OH-terminated α-cristobalite SiO2(101) with 4.9 single Si-OH groups per nm², band of the skeletal bend at CH bonded to two C and Ir (mixed with the antisymmetric Ir-C stretch of CH bonded to two C and Ir; skeletal bend at Ir bonded to four C and O; the 4th highest in wavenumber of 4 such; one mode per cell) at the reacting site after the step O-H* + Ir(MeCp)(chd) → O-Ir(chd)* + MeCpH (chd = 1,3-cyclohexadiene), in-plane cell area of 1.6 nm²
functional: rev-vdW-DF2
remark: not checked against measurements; the product may have lower forms
integrated IR absorption intensity per cell, polarised along the surface normal: 1.8 km/mol

clean Mo(110), band of the bend of OH bonded to three Mo (the lower in wavenumber of 2 such; one mode per cell) at the reacting site after the step H2O → OH* + H* (H2O dissociates at a bond to H), in-plane cell area of 1.1 nm²
functional: rev-vdW-DF2
remark: such values missed their lab check in r2SCAN+rVV10; the product may have lower forms
ν̃_harm: 550 cm⁻¹

adsorbate-free (100) surface of Si0.5Ge0.5 with p(2×2)-ordered tilted dimers, surface Si atom (bonded to Si and 2 Ge, and to In of the adsorbate; 0.4 Å below the adsorbate-free surface's top heavy atom) beside reacted InMe3 (split into CH3In (on Ge and Si), CH3 (on Ge) and CH3 (on Si)), coverage = 0.82/nm2
functional: r²SCAN+rVV10
remark: one random arrangement of the alloy; other products may be lower
Si-Si bond distance: 2.38 angstrom
smallest bonded Si–Ge distance: 2.44 angstrom
distance from Si to its farthest bonded Ge neighbor: 2.46 angstrom
Si(surface)-In(adsorbate) bond distance: 2.63 angstrom

6-atom Mn cluster on the bare ZrN(100) surface, without surface reaction
functional: DFT-PBEsol
remark: the same calculation in r2SCAN+rVV10 missed its lab check
energy change on going from the flat-lying to the heaped or upright form: -1.21 eV

non-crystalline In-Ga oxide of metal composition In:Ga = 2:1, In atom (bonded to 5 O at 2.06 to 2.24 Å) (the higher in coupling of 2 such), melt-quench model no. 4, without defects
functional: HSE06 on r²SCAN geometries
remark: such values missed their lab check, which had only other elements; a learned potential made the glass
¹¹⁵In NQCC (C_Q): 348 MHz

a free-standing (001) film of 6 cation layers cut from tetragonal (P42/nmc) ZrO2, indexed on a 3.6 × 3.6 × 5.2 Å cell, with 2 HCl taken up on each face per 26 Å² cell
functional: PBEsol on r²SCAN+rVV10 geometries
remark: not checked against measurements; the bare film is only metastable
reaction energy per HCl taken up by the bare film (negative if exothermic): -1.253 eV

amorphous phase of In-Ga-Zn-O with 1:2:1 cation stoichiometry, Zn atom (neighbours O at 1.91, 1.96, 2.04 and 2.05 Å; nearest metal Ga at 2.98 Å; 2.41 Å from the defect) at interstitial H (charge +1; as a hydroxyl; nearest metals Zn at 2.4 Å, Ga at 2.5 Å, In at 2.7 Å, Zn at 2.8 Å and Zn at 2.9 Å)
functional: LAK ΔSCF on r²SCAN geometries
remark: not checked against measurements; a learned potential made the glass; without the cell's charged background, about 0.2 eV higher per unit of positive charge
ΔEB(Zn 2p) with respect to the pristine-film Zn average: 0.97 eV

beta-gallium sesquioxide, pair made of a Li-for-Ga substitution and a Si-for-Ga substitution, charge +1, at a 4-fold site of Ga, C1 symmetry, local vibrational mode: the 3rd highest of 3, mainly a stretch of O-Si
functional: DFT (r2SCAN)
remark: its lab check passed, but had no case like this; may lie within the host's longitudinal optical band
ν_harm: 843 cm⁻¹
harmonic wavenumber for ²⁸Si → ³⁰Si isotopic substitution at the Si atom of the defect: 836 cm⁻¹

N2H4 adsorbed on Ir(111) with a precoverage of 7.8 CO nm⁻², in-plane cell area 1.03 nm²
functional: optB88-vdW//rev-vdW-DF2
remark: the same calculation in rev-vdW-DF2 missed its lab check on clean surfaces; the layer rearranges into a higher form than its reference, and a lower one may exist
adsorption energy, with more negative values meaning stronger binding: -1.36 eV
change in E_ads with respect to the pristine surface (positive = less strongly bound): 0.29 eV

near-interfacial V_O in an amorphous Y2O3/SiO2 bilayer, both layers amorphous, 3.0 Å from interface 1 in a-SiO2, coordinated by 2 Si
functional: hybrid DFT (HSE06)
remark: one site in one model; a metastable level; a nearby site is lower; a lower state of another sort isn't counted; includes a wider rearrangement of the stack; not converged with the cell's size; this method missed its lab check
(+2/+1) charge transition level above the VBM of amorphous Y2O3: 3.20 eV
conduction band minimum of amorphous Y2O3 minus the (+2/+1) charge transition level: 1.95 eV
(+2/+1) charge transition level above the VBM of amorphous SiO2: 4.62 eV
conduction band minimum of amorphous SiO2 minus the (+2/+1) charge transition level: 2.85 eV

Si(111), with one Cl on each top Si atom, etch step (*Si)3SiCl + H(g) → (*Si)2SiHCl + *Si• (H• breaking the Si-Si back bond), 1.15 nm² cell
functional: transition-state theory on r²SCAN+rVV10
remark: this method missed its lab check on barriers; semilocal DFT tends to lower or remove radicals' barriers; the saddle may be that of another motion
log10 of the reaction rate per free site (s⁻¹) from the gas at 1 Torr and 25 °C: 1.6
log10 of the reaction rate per free site (s⁻¹) from the gas at 1 Torr and 250 °C: 3.1
log10 of the reaction rate per free site (s⁻¹) from the gas at 1 Torr and 600 °C: 3.9

bare AlN(10-10), etch step SF6(g) → 3 F (each on 1 Al) + SF3 (on 1 N) (SF6 breaking its S-F bond), 0.93 nm² cell
functional: r²SCAN+rVV10
ΔZPE‡ (relative to the adsorbed state): -0.10 eV
ΔE_ZPE of the transition state vs. separated reactants: -0.09 eV
ZPE correction to the reactant adsorption energy: 0 eV
zero-point energy difference, product minus isolated reactants: -0.12 eV

cubic diamond (carbon), pair made of Mg at a substitutional site and O at a substitutional site, charge +2, spin 1, about C3v symmetry, nucleus: C with 4 C at 1.48 to 1.55 Å, 1.48 Å from the atom with the most spin, mean of 3 alike
functional: hybrid DFT (HSE06)
¹³C isotropic hyperfine parameter a_iso: -7.71 MHz
¹³C anisotropic hyperfine parameter b (A∥ = a + 2b): 1.06 MHz
Voronoi spin population of the atom: 0.002 electrons
PAW-sphere s spin population of the atom: -0.002 electrons
p-projected spin magnetization within the atom's PAW sphere: -0.003 electrons

TiN(111), with a full layer of O in the places of the next N, and H on one O in three, surface O atom (bonded to 3 Ti; accepting an H bond from N; 0.1 Å below the adsorbate-free surface's top heavy atom; one of 3 alike) beside reacted Hf(NMe2)4 (turned into C8H27HfN4 (with H3 from the slab, on O)), coverage 0.62 per nm²
functional: r²SCAN on r²SCAN+rVV10 geometries
remark: an idealized termination; other products may be lower; the hole is probably overscreened in this small cell
Bader charge on O in the core-hole state, including the charge of the hole: -0.82 e

adsorbed AlH2(Me-amd) on cobalt (0001), Me-amd: N,N'-dimethylacetamidinate
functional: optB88-vdW//rev-vdW-DF2
remark: the same calculation in rev-vdW-DF2 missed its lab check
adsorption energy, with more negative values meaning stronger binding: -2.27 eV
formation energy relative to Al(s), CH4(g), NH3(g) and H2(g): 1.56 eV

bixbyite diindium trioxide, pair made of a Mg-for-In substitution and an In vacancy, 6-fold O-coordinated In site (mean distance 2.18 Å) and 6-fold O-coordinated In site (mean distance 2.19 Å), total magnetic moment 3 μB for q = +1 and 2 μB for q = 0
functional: hybrid DFT (HSE06)
remark: the same atoms are lower as another defect; the carrier changes its orbital on the way; the host also self-traps holes; from an extrapolated curve; such barriers missed their lab check, and real ones can be far lower
hole capture barrier Eb (classical, CCD, initial charge state q = 0): 0.00 eV

single adatom of Pt at a step of type A (square microfacet) on Ti(0001)
functional: transition-state theory on PBEsol
remark: the same calculation in r2SCAN+rVV10 missed its lab check on barriers; the program warned about an electronic state
downhill hop rate across the step edge, per path, 25 °C: 4.8e-13 s⁻¹
downhill hop rate across the step edge, per path, 100 °C: 4.1e-08 s⁻¹
downhill hop rate across the step edge, per path, 250 °C: 0.018 s⁻¹
downhill hop rate across the step edge, per path, 400 °C: 23 s⁻¹

β-PbF2 (111) facet, ligand transfer F* + SiHCl(CH3)2 → Cl* + SiHF(CH3)2, which hands Cl to a top Pb atom (originally bonded to 7 F), surface area of 1.35 nm² per cell
functional: RPBE//r²SCAN+rVV10
remark: r2SCAN+rVV10 missed its lab check on barriers; may include a rearrangement of the surface
transition-state energy relative to the adsorbed products: 0.75 eV

w-Zn0.67Mg0.33O with 8.33% Sc and 4.17% compensating vacancies on the cation sublattice, no applied stress, one SQS realization with cell contents Zn26Mg16Sc4O48, uniformly poled (one domain)
functional: DFT (LDA)
remark: not checked against measurements
piezoelectric stress constant e31: -0.36 C m⁻²
piezoelectric stress constant e15: -0.34 C m⁻²
effective thin-film piezoelectric coefficient e31,f: -2.71 C m⁻²

non-crystalline Ga-Zn oxide of metal composition Ga:Zn = 1:2, O atom (bonded to 3 Ga; 2.47 Å from the defect) at an O vacancy holding one H (charge -1; as H on metal; the missing O was bonded to 1 Ga and 2 Zn; nearest metals Zn at 1.3 Å, Zn at 2.0 Å, Ga at 2.7 Å, Ga at 3.2 Å and Ga at 3.4 Å)
functional: DFT (r2SCAN)
remark: such values missed their lab check; a learned potential made the glass; metals trap two of the electrons, and in HSE06 such forms are almost never as stable as charge +1
¹⁷O quadrupole coupling constant (C_Q): 6.49 MHz
quadrupolar asymmetry: 0.27

SiH2Cl2 adsorbed on GaN(0001) with 3/4 of the surface Ga atoms capped by H, coverage 0.95 per nm², reacted: split into SiH2Cl (on Ga and H) and Cl (on Ga), 1 Si-Cl bond opened
functional: HSE06-D3//r²SCAN+rVV10
remark: not checked against measurements; the slab has an unscreened polarization field; other products may be lower
reactive adsorption energy from the gas (negative if exothermic): -1.39 eV

a-ZrO2/a-Al2O3 stack, O atom (bonded to 3 Zr at 2.04 to 2.21 Å; 2.0 Å from the defect's centre; 1.0 Å into the amorphous ZrO2 from the interface) at an O vacancy (charge +1; spin moment 1 μB; 1.8 Å into the amorphous ZrO2 from the interface) in a stack
functional: r²SCAN ΔSCF on HSE06 geometries
remark: atoms' shifts narrowly missed their lab check; one small model of the interface; the mean of any spin-split line
O 1s BE shift vs. the same atom without the defect: 0.49 eV

H out-diffusion at the Si/Ti-terminated TiSi(210) surface, axes b < c < a, the most weakly bound atom of an adsorbed layer of 10.3 H atoms/nm² (10 per cell), with the others left on the surface, from its most stable site 2.15 to 4.3 Å deep to that up to 2.15 Å deep, no tunneling
functional: RPBE + harmonic transition-state theory on rescaled rev-vdW-DF2 geometries and vibrations
remark: not checked against measurements; the saddle leads to a state with another adatom moved
base-10 logarithm of the rate constant in s⁻¹ at 200 °C: 5.3
base-10 logarithm of the rate constant in s⁻¹ at 300 °C: 6.7
base-10 logarithm of the rate constant in s⁻¹ at 400 °C: 7.7

aqueous-phase rupture of the Sn–O linkage by HF in a tin-oxo photoresist modeled as the cluster Sn(CH3)2(OH)-OSn(OH)2CH3, microsolvated by 3 extra waters, 1 mol/L etchant, metal binds the entering ligand first
functional: LC-ωPBE-D3(BJ)/SMD//B3LYP-D4
remark: this method missed its lab check; the change with temperature is unreliable; the metal has fewer neighbors than in many solids, so may react far more easily than its film; the metal may hold too few waters; ωB97M-V's barriers on metals are below measured ones; forms with a further bridge, which can be much lower, were left out
log10 of the per-bond transition state theory rate in s⁻¹ at 80 °C in 1 M etchant: 8.9